When an O atom (bonded to 1 In and 2 Ga; 3.75 Å from the defect) at interstitial H (charge -1; as a hydroxyl; nearest metals Ga at 2.5 Å, Zn at 2.5 Å, Ga at 2.5 Å, Ga at 2.5 Å and Ga at 2.7 Å) in a-InGaZnO (In:Ga:Zn = 1:4:1) is calculated with r2SCAN (remark: not checked against measurements; a learned potential made the glass; metals trap two of the electrons, and in HSE06 such forms are almost never as stable as charge +1; includes a lasting rearrangement of the glass; without the cell's charged background, about 0.2 eV higher per unit of positive charge; with the core hole its sign may differ), the initial-state O 1s core-level binding energy shift relative to the O average in the defect-free film is -0.53 eV and the ΔEB(O 1s, initial state) with respect to the same site in the defect-free cell is 0.17 eV.

We ran r2SCAN on a Ga atom (bonded to 4 O; 2.91 Å from the defect) at interstitial H (charge -1; as H on metal; nearest metals Ga at 1.5 Å, In at 2.5 Å, Ga at 2.8 Å, Ga at 2.9 Å and Ga at 3.2 Å) in amorphous ternary oxide containing indium and gallium in a mole ratio of 1 to 5 (remark: such values missed their lab check; a learned potential made the glass; usually not the lowest form at this charge) and found that its ⁷¹Ga quadrupolar coupling constant C_Q is 20.0 MHz and its EFG asymmetry parameter η is 0.23.

We ran r²SCAN ΔSCF on the Ti–C complex (Ti_Hf–C_O) in ordered Hf0.5Zr0.5O2 [Pc, monoclinic] (polar orthorhombic phase, Hf and Zr in alternate (001) planes, charge -2, on the O site with 2 Hf at 2.12 to 2.24 Å and 2 Zr at 2.15 to 2.26 Å, atom: C with 1 Ti at 1.88 Å, 2 Zr at 2.16 to 2.21 Å and 1 Hf at 2.21 Å, part of the defect) (remark: such values missed their lab check) and found that its C 1s core-level binding energy shift relative to substitutional C on the O site in charge state -2 is 0.52 eV, its initial-state C 1s binding-energy shift with respect to the C_O defect with charge -2 is 0.55 eV and its final-state contribution to the C 1s core-level shift relative to C on the O site in charge state -2 is -0.03 eV.

When an ordered monolayer of the phosphonic acid C11H23O3P (R-PO(OH)2 → RPO3H* + ½ H2, R = undec-10-enyl) on adsorbate-free Rh(111) surface (3.22 molecules per nm², 1 per cell) is calculated with BEEF-vdW on rev-vdW-DF2 geometries (remark: this kind of calculation missed its lab check; such changes were mostly too negative), the work function difference (coated minus uncoated) is -0.95 eV.

We ran r²SCAN molecular dynamics on the recoil ejection of H from the surface of AlN(0001) surface with OH on 75 % of the outermost Al atoms and H2O on the remaining 25 % (kick along the outward normal to the H atom, which has 1 H-O bond to the surface and is outermost, 1.00 nm² cell at 0 K) (remark: not checked against measurements; from the kinematics of one elastic head-on hit from behind, so not a sputtering threshold) and found that its min. He ion impact energy for threshold recoil is 9.40 eV, its min. Ne ion impact energy for threshold recoil is 33.3 eV, its min. Ar ion impact energy for threshold recoil is 62.9 eV, its min. Kr ion impact energy for threshold recoil is 129 eV, its min. Xe ion impact energy for threshold recoil is 200 eV and its threshold electron energy for knock-on ejection is 2.77 keV.

When one impact of a neutral 50 eV Ar atom on adsorbate-free W(110) (incident along the normal, aimed at a point 0.1 Å from the middle of the widest gap between the top atoms, on a line that passes 1.57 Å from W at the top and 1.73 Å from W at the top, slab at 0 K, depths below the host's highest atom, negative above it) is calculated with r²SCAN molecular dynamics (remark: one trajectory, not a mean), the potential energy gained by the system at time 141.6 fs is 30.19 eV, the potential energy gained by the system at time 183.2 fs is 24.20 eV and the potential energy gained by the system at time 602.8 fs is 11.13 eV.

We ran r²SCAN+rVV10 on rev-vdW-DF2 geometries on an ordered monolayer of the thiol C18H38S (R-SH → RS* + H*, R = octadecyl, H* on a surface anion) on clean (0001) facet of α-phase Al2O3 (5.11 molecules per nm², 1 per cell) (remark: not checked against measurements) and found that its energy change per molecule on reaction of the gas with the uncoated surface (negative if energy is released) is -2.89 eV.

When the H–H complex (H_i–H_i) in c-boron nitride (charge 0, C3v symmetry, local vibrational mode: the highest of 3, mainly a stretch of N-H) is calculated with r2SCAN, the harm. freq. is 3814 cm^-1, the ω_harm (H → D at both defect H sites) is 2767 cm^-1 and the harmonic wavenumber after ¹⁴N → ¹⁵N isotope substitution at an N site 0.99 Å from the defect H atom is 3808 cm^-1.

We ran rev-vdW-DF2//r²SCAN+rVV10 on the etch step *AsH + HF(g) → F (on 1 Ga) + *AsH-H (HF splitting its H-F bond; once the site has reacted with 1 HF) on (110) face of GaAs with no preadsorbed species (1.35 nm² cell) (remark: not checked against measurements; other bonds change too) and found that its energy change for the same dissociation from isolated reactants to the lowest-energy product found, in any bonding arrangement is -0.17 eV.

We ran LDA on Pca2₁ HfO2 with Sr on 3.12% and Mo on 3.12% of the cation sites (stress-free, one quasi-random Hf30SrMoO64 cell, single domain, axis 1 the long one and 3 along the polarization as counted from fluorite) (remark: not checked against measurements) and found that its second-order elastic constant C11 is 394 GPa, its second-order elastic constant C22 is 399 GPa, its second-order elastic constant C33 is 377 GPa, its second-order elastic constant C23 is 137 GPa, its second-order elastic constant C13 is 125 GPa and its second-order elastic constant C12 is 160 GPa.

We ran B2GP-PLYP-D3(BJ)//ωB97X-D3(BJ) on the gas-phase dissociative ionization e⁻ + Co(CO)(NO)(NMe3) → Co(CO)(NO)⁺ + NMe3 + 2 e⁻ (remark: not checked against measurements) and found that its thermodynamic threshold (T = 0 K) is 8.01 eV.

When the Zn–S complex (Zn_Ga–S_O) in monoclinic gallium(III) oxide (charge 0, spin 1/2, on the Ga site with 4 O at a mean 1.84 Å and the O site with 3 Ga at a mean 1.91 Å, about Cs symmetry) is calculated with DD-PBE0 on HSE06 geometries (remark: this charge is never the stable one), the net unpaired spin on all gallium atoms combined is 0.00 electrons, the net unpaired spin on all oxygen atoms combined is 0.25 electrons, the net unpaired spin on all sulfur atoms combined is 0.73 electrons and the net unpaired spin on all zinc atoms combined is 0.02 electrons.